An O atom (bonded to 3 Ga at 1.84 to 1.94 Å) in Ga-Zn-O in the amorphous phase (Ga:Zn at. ratio 2:1) (quenched, defect-free, sample ID 8) was studied in HSE06 on r2SCAN geometries (remark: such values missed their lab check; a learned potential made the glass), where its ¹⁷O quadrupole coupling constant (C_Q) equals 5.43 MHz.
Within ωB97X-D3(BJ), gaseous CoCp(CO)(NCMe)⁺ (doublet, cation of: (acetonitrile)(carbonyl)(cyclopentadienyl)cobalt) is found to have a Hirshfeld partial charge on cobalt of 0.20 e, a charge on the Cp moiety from Hirshfeld population analysis of 0.31 e, a Hirshfeld charge of the carbonyl ligand of 0.16 e, a Hirshfeld group charge of the NCMe ligand of 0.32 e, a Hirshfeld spin on Co of 0.97 and a cyclopentadienyl ligand spin population from Hirshfeld analysis of 0.01.
the aqueous oxidation of the Si-H bond of SiF3-H by peracetic acid with HF (3 additional explicit water molecules, 1 M preassociated etchant, stepwise oxidation) was studied in ωB97M-V/SMD//B3LYP-D4 (remark: this method missed its lab check), where its Gibbs energy change ΔG for forming the prereaction complex from the separated reactants at 25 °C equals 18.1 kJ/mol, its relative Gibbs free energy of TS1 (Si-O bond forming and 3 H transfers, 25 °C, separated reactants set to zero) equals 30.4 kJ/mol, its ΔG of the first intermediate (adduct) vs. separated reactants at 25 °C equals 28.4 kJ/mol, its ΔG(separated reactants → TS2) for Si–F bond formation with transfer of H at 25 °C equals 46.1 kJ/mol, its relative Gibbs energy of the adduct INT2 (25 °C, separated reactants as zero) equals 37.7 kJ/mol and its Gibbs energy of the third transition state relative to the separated reactants (H-O forms, Si-H breaks and O-O breaks, 25 °C) equals 72.3 kJ/mol.
atomic Si adsorbed on Rh(211) precovered with 3.7 Si per nm² (1.07 nm² cell) was studied in rev-vdW-DF2 (remark: this method missed its lab check on clean surfaces), where its formation energy relative to SiH4(g) and H2(g) equals -1.83 eV and its change in adsorbate binding energy from the clean surface (positive = weakened, negative = strengthened) equals 0.63 eV.
Within LAK with a full core hole on r2SCAN geometries, the O atom (of those within 4 Å) whose 1s level changes most at an O vacancy (charge 0) in amorphous In-Zn oxide (In:Zn = 1:2) (remark: such values missed their lab check; a learned potential made the glass; some sites may ionize in a larger cell; some sites aren't minima in HSE06; some sites include a lasting rearrangement of the glass) is found to have a variability (1 SD) of the shift in the intensity-weighted mean energy of the O K-edge absorption across 26 sites of 0.14 eV, an O K-edge absorption centroid shift relative to the same atom without the defect, averaged over the 8 sites coordinated by 2 In and 2 Zn of -0.02 eV, an O K-edge absorption centroid shift relative to the same atom without the defect, averaged over the 3 sites coordinated by 1 In and 2 Zn of 0.08 eV and an O K-edge absorption centroid shift relative to the same atom without the defect, averaged over the 9 sites coordinated by 1 In and 3 Zn of 0.00 eV.
Within r2SCAN+rVV10, antipolar orthorhombic (Pbca) ZrO2 doped with 12.5 cat.% Ti (epitaxially strained to the (001) plane of the polar phase at -2% biaxial strain, in its own lowest-energy orientation, single Zr28Ti4O64 SQS) is found to have a volume per cation of 33.08 Å³ and a σ_in-plane, mean (+ tensile, − compressive) of 1.5 GPa.
Substitutional Zr on the La site neighboring substitutional Y on the La site in A-type La2O3 (lowest formation energy configuration for each q) was studied in DD-r2SCAN (remark: not checked against measurements), where its relaxation volume ΔV_rel of the -1 charge state, Fermi energy at the valence band edge equals -6.8 Å³, its ΔV_rel (q = -1, E_F = E_C) equals -7.3 Å³, its gradient of formation energy against tensile biaxial strain, (001) plane, charge -1, p-type limit (E_F at VBM) equals 125 meV/%, its strain sensitivity of the defect formation energy under [100] uniaxial tensile stress, signed minimum over orientations (q = -1, Fermi level at VBM) equals -46 meV/% and its formation energy change per unit tensile strain under [100] uniaxial stress, highest value over orientations, q = -1, E_F at the valence band maximum equals 59 meV/%.
O on N's site next to a vacancy of Ga in wurtzite GaN (space group P63mc) (net spin 1 μB at charge -1 and 0 μB at charge -2) was studied in HISS + one-dimensional multiphonon theory with HSE06 coupling (remark: from an extrapolated curve; other routes probably dominate; such values missed their lab check badly, and real capture can be far faster), where its direct nonradiative multiphonon hole capture cross section at T = 300 K, initial charge state -2 equals 8.7e-21 cm².
Within r²SCAN, interstitial hydrogen near the interface between amorphous La2O3 and the underlying amorphous HfO2 (5.2 Å deep in the amorphous HfO2 measured from interface #1, number of bonds: 1 to O for charge +1 e, 3 to Hf for charge -1 e) (remark: one site in one model; shallow levels aren't counted) is found to have a stable charge state q at E_F = E_V (amorphous La2O3) of 1 e and a charge state of lowest formation energy at the conduction band minimum of amorphous La2O3 of -1 e.
Within ωB97M-V//r2SCAN+rVV10, the ligand transfer F* + TiCl4 → Cl* + TiFCl3, which hands Cl to a top Ga atom (originally bonded to 6 F) on GaF3(01-12) at its sixfold site (2.01 nm² cell) (remark: not checked against measurements) is found to have an adsorption energy E_ads prior to reaction, with negative values for exothermic adsorption of -1.57 eV, a net reaction energy including product desorption, relative to the separated reactants of -0.32 eV, an E(adsorbed products) − E(separated reactants) of -0.91 eV, a desorption energy (E_des) of the gas-phase product of 0.59 eV and a reaction energy from the separated reactants to the separated products, in the surface's lowest form found of -0.50 eV.
Within HSE06, O on N's site with added H near the interface of Al2O3 on GaN(0001) (0.9 Å into the GaN from interface 1, the Ga face, (0001), of GaN against Al2O3) (remark: one site in one model) is found to have a total spin magnetisation in charge state +2 of 0.00 Bohr magnetons.
Within r2SCAN+rVV10//rev-vdW-DF2, Ti–N(CH3)2 bond scission in surface-bound Ti(N(CH3)2)4, yielding Ti(N(CH3)2)3* and N(CH3)2*, on the Si-terminated (111) facet of C54-phase TiSi2 with 5.5 coadsorbed I atoms per nm² (periodic surface cell of 1.82 square nanometres) (remark: the same calculation in rev-vdW-DF2 missed its lab check on clean surfaces' barriers; the barrier may be too high, as the path starts above the reactants' lowest state; the layer rearranges into a higher form than its reference, and a lower one may exist; any barrier to entering the layer is left out) is found to have an E_TS − E(gas-phase reactant) of -0.58 eV.
the reaction Ru(C2H5)Cp(CO)2* → Ru(C2H5)Cp(CO)* + CO* on Ru(0001) precovered with 7.5 NH per nm² (periodic surface cell of 1.59 square nanometres) was studied in harmonic transition-state theory on rev-vdW-DF2 (remark: this method missed its lab check on clean surfaces' barriers; the layer has a lower arrangement that the search missed; may be too fast, as any rise to the separated fragments isn't counted), where its log10 of the rate constant of the forward reaction in s⁻¹ at 200 °C equals 11.7, its log10 of the rate constant of the forward reaction in s⁻¹ at 300 °C equals 11.9, its log10 of the rate constant of the forward reaction in s⁻¹ at 400 °C equals 12.0 and its log10(s_r) at 300 °C, with s_r the reactive sticking coefficient without blocking by the layer equals 0.0.
the gas-phase ligand exchange MoCp(CO)2(NO) + Al(CH3)3 → Mo(CH3)(CO)2(NO) + Al(CH3)2Cp was studied in transition-state theory with Eckart tunneling on ωB97M-V//ωB97X-D3(BJ) (ωB97X-V for some structures) (remark: not checked against measurements), where its log10 of the fraction of collisions leading to reaction at 100 °C (high-pressure limit) equals -33.4, its log10 of the fraction of collisions leading to reaction at 200 °C (high-pressure limit) equals -27.6, its log10 of the fraction of collisions leading to reaction at 300 °C (high-pressure limit) equals -23.9 and its log10 of the fraction of collisions leading to reaction at 400 °C (high-pressure limit) equals -21.2.
Within harmonic transition-state theory on optB88-vdW//rev-vdW-DF2, the reaction Ir(C2H4)2(acac)* → Ir(CH3C(O)CC(CH3)O)(C2H4)2* + H* on Ir(211) precovered with 2.2 B per nm² (1.82 nm² cell, acac: acetylacetonate) (remark: the same calculation in rev-vdW-DF2 missed its lab check on clean surfaces' barriers; it may split as it lands; may be too fast, as any rise to the separated fragments isn't counted) is found to have a log10 of the rate constant of the forward reaction in s⁻¹ at 200 °C of 7.9, a log10 of the rate constant of the forward reaction in s⁻¹ at 300 °C of 8.8 and a log10 of the rate constant of the forward reaction in s⁻¹ at 400 °C of 9.4.
diffusion of the interstitial N along the (101)[010] symmetric tilt grain boundary in θ-CuAl2 was studied in PBEsol (remark: not checked against measurements; a lower structure of the clean boundary exists), where its energy of the defect at the boundary minus that of the same defect in bulk CuAl2 equals -0.52 eV.
Within TASK on r2SCAN+rVV10 geometries, a shorted capacitor of tetragonal (P42/nmc) Hf0.5Zr0.5O2 (100) between RuAl(110) electrodes (8 cation planes thick, ordered alloy, clamped to the polar phase's lattice, pseudocubic indices, fourfold axis in the plane along the polar phase's long axis, CsCl-type RuAl strained to fit the film, abrupt single-domain model) (remark: not checked against measurements) is found to have a magnitude of E_⊥ in the film of 0.1 MV/cm.
Within RPBE-D3(0) on r2SCAN+rVV10 geometries, one B atom on free-standing monolayer h-BN with a 21.8° tilt boundary of pentagons and heptagons, with B-B bonds (faces of the relaxed defect differ, and one is labelled the upper face) (remark: barely checked against measurements) is found to have an energy released on binding the free atom at its most stable site of 2.74 eV and an energy of the most stable site referenced to the pristine-sheet adatom of -2.17 eV.
Within HSE06, Zn substituting for Al near the a-Al2O3/a-InGa3Zn2O8 interface (d = 1.3 Å from interface 2 into a-Al2O3, local coordination 4 × O) (remark: one site in one model) is found to have a total spin magnetisation in charge state -1 of 0.00 Bohr magnetons, a distance from the Zn atom to its nearest bonded neighbor, O, in the -1 charge state of 1.873 Å and an IAO partial charge on Zn (charge state -1) of 1.54 e.
Within PBE0-D3(BJ)//ωB97X-D3(BJ), gas-phase ligand exchange between IrF6 and GeH4 to form IrHF5 and GeH3F (remark: not checked against measurements; strong spin-orbit coupling is left out) is found to have a H(products) − H(reactants) at 298 K of -61.4 kJ/mol.
the surface reaction NH3* + O* → NH2* + OH* on D0₂₃-structured ZrAl3(110) terminated by Al was studied in harmonic transition-state theory on r2SCAN+rVV10//rev-vdW-DF2 (remark: the same calculation in rev-vdW-DF2 missed its lab check on barriers; the barrier may be too low, as DFT didn't follow the whole path), where its log10 k_fwd (s⁻¹ per site, unit coverages) at 200 °C equals 3.7, its log10 k_fwd (s⁻¹ per site, unit coverages) at 300 °C equals 5.0, its log10 k_fwd (s⁻¹ per site, unit coverages) at 400 °C equals 6.0 and its lg(k_rev/s⁻¹) at 300 °C, site-normalised, unit coverages equals 1.7.
Within HSE06 on r2SCAN geometries, AlP (space group F-43m) doped with 7.6×10²⁰ cm⁻³ Se occupying 3.12% of the P sublattice (neutral dopants in a periodic supercell, undoped r2SCAN lattice parameters, without SOC) (remark: this method missed its lab check) is found to have a computed doping-induced band gap change between the host-like band edges of -0.011 eV.
monolayer AlGaSe3 in the α-In2Se3 structure with atomic sequence Se–Al–Se–Ga–Se from bottom to top (polar form taken as the one with the 4-coordinated metal below, here a different polar stacking, AbBaC, on its own optimized lattice) was studied in LDA (remark: not checked against measurements), where its ΔE relative to the polar phase equals -2.66 meV per 5-atom cell.
initially bare rutile GeO2(110), after replacing 2.8 O per nm² by S (in-plane supercell area: 1.07 nm2) was studied in r2SCAN+rVV10 (remark: sensitive to the slab's thickness), where its avg. Bader partial charge prior to modification, surface Ge binding 1 added S equals 2.55 e, its mean QTAIM (Bader) atomic charge of surface Ge in the modified surface, 1 added S attached equals 2.35 e, its average initial length of the Ge–O back bonds left unbroken by the modification, for surface Ge atoms that bond to 1 added S equals 1.935 Å and its avg. Ge-O back bond length, modified surface, intact bonds, surface Ge with 1 added S equals 1.928 Å.
Within PBEsol, substitutional Mn on Si sites at the (111) twin boundary of MnP-type NiSi (1.14 nm² per solute atom) (remark: not checked against measurements) is found to have a lowest segregation energy, referenced to a substitutional site in bulk NiSi (negative values favour segregation) of -0.07 eV.
An O atom (of a hydroxyl; neighbours Zn at 1.99 Å (which has 4 O), Ga at 2.04 Å (5 O), Zn at 2.17 Å (4 O); H at 0.983 Å; 0.98 Å from the defect) at an O vacancy holding two H (charge +2; as one H on metal and a hydroxyl; the missing O was bonded to 1 In, 1 Ga and 1 Zn; nearest metals Ga at 2.1 Å, Zn at 2.2 Å, In at 2.7 Å, Ga at 2.8 Å and Zn at 3.1 Å) in amorphous oxide with a metal composition of In:Ga:Zn = 1:4:1 was studied in r²SCAN (remark: such values missed their lab check; a learned potential made the glass), where its ¹⁷O quadrupole coupling constant (C_Q) equals -5.01 MHz and its asymmetry parameter of the nuclear quadrupole interaction equals 0.73.
the reaction Al(C2H5)2* + NiCl2* → Al(C2H5)2Cl* + NiCl* on Al-terminated Ni2Al3(10-11) was studied in optB88-vdW//rev-vdW-DF2 (remark: the same calculation in rev-vdW-DF2 missed its lab check; the saddle is only one stage's, and another may be higher; DFT didn't follow the whole path), where its energy barrier measured from the isolated adsorbed reactants equals 0.45 eV.
Interstitial F in wurtzite ZnO (space group P63mc) (charge -1) was studied in r2SCAN + T-matrix (remark: not checked against measurements; the defect's scattering is probably a little low; a charged defect's resonance can depend on the cell's size), where its lowest frequency of resonant phonon scattering, identified from phase shifts, sharp or broad equals 5.6 THz.
Within B3LYP-D4/C-PCM, Si–N bond cleavage in Si(OH)3-NHSiH3 (silicon nitride cluster model) via acid hydrolysis with aqueous H3O⁺ (no explicit water beyond the model, etchant concentration 1 mol·L⁻¹, associative mechanism) (remark: this method missed its lab check; with so few waters the barrier may be far off; ωB97M-V's Si-N barriers are far below those from measured etch rates) is found to have a rise in G at 25 °C evaluated between the same two points as the ωB97M-V barrier of 67.6 kJ/mol.
(Zn, W)-codoped w-AlN with Zn on 12.5% and W on 4.17% of cation sites (stress-free, single Al40Zn6W2N48 special quasirandom structure, lowest-barrier path found without constraints for polarization reversal in 48 formula units) was studied in LDA (remark: not checked against measurements), where its energy barrier for polarization reversal equals 87.7 meV per formula unit.
Within LAK on r2SCAN geometries, an O atom (bonded to 4 In; 3.75 Å from the defect) at interstitial H (charge +1; as a hydroxyl; nearest metals In at 2.5 Å, Ga at 2.6 Å, In at 2.6 Å, Ga at 2.8 Å and In at 2.8 Å) in In-Ga-O in the amorphous phase (In:Ga at. ratio 2:1) (remark: such values missed their lab check; a learned potential made the glass) is found to have a ¹⁷O quadrupole coupling constant (C_Q) of 1.77 MHz.
An O atom (bonded to 1 In and 3 Zn; 2.75 Å from the defect) (the higher in coupling of 2 such) at an O vacancy holding two H (charge 0; as two H on metals; the missing O was bonded to 4 Zn; nearest metals Zn at 1.9 Å, Zn at 1.9 Å, Zn at 2.3 Å, Zn at 2.4 Å and Zn at 3.1 Å) in In-Zn-O in the amorphous phase (In:Zn at. ratio 1:5) was studied in HSE06 on r2SCAN geometries (remark: such values missed their lab check; a learned potential made the glass), where its ¹⁷O quadrupole coupling constant (C_Q) equals 2.48 MHz.